Simulation summary

MgZnSe2 (space group P-4m2), Sc on Mg's site, an ordered alloy by HSE06 hybrid DFT => distance between Sc and its nearest neighbor Se in the +1 charge state 2.56 Å, Sc displacement from the ideal lattice site, charge state +1 0.01 Å
hexagonal lanthana, cobalt at the lanthanum position, charge 0, spin 2, about Cs symmetry, nucleus: O with 1 Co at 1.95 Å and 3 La at 2.35 to 2.36 Å, 1.95 Å from the atom with the most spin by PBEsol on HSE06 geometries => a_iso(¹⁷O) -12.1 MHz, axial component of the ¹⁷O hyperfine tensor, (A∥ − A_iso)/2 -4.74 MHz, ¹⁷O quadrupole coupling constant -3.32 MHz, spin density integrated over the atom's Voronoi cell 0.199 electrons
SiO2 on a Si(001) substrate, Si dangling bond (backed by three Si, a centre of the Pb family) near the interface, 0.9 Å into the Si from interface 1, total charge 0, reaction: Si-H + H2O → Si-OH + H2 by HSE06 + transition-state theory with a kT/h prefactor (remark: one path at one site in one model; not checked against measurements) => decadic logarithm of the ZPVE-corrected rate constant of the reverse reaction in s⁻¹ at 125 °C -12.1, decadic logarithm of the ZPVE-corrected rate constant of the reverse reaction in s⁻¹ at 400 °C -1.7
wurtzite GaN with Sr on 16.7% of the cation sites and Sn on 16.7% of the cation sites, stress-free, one quasi-random Ga32Sr8Sn8N48 cell by r2SCAN+rVV10 => unit-cell volume per cation site 26.50 Å^3, c-to-a ratio 1.613, mean wurtzite u value 0.3804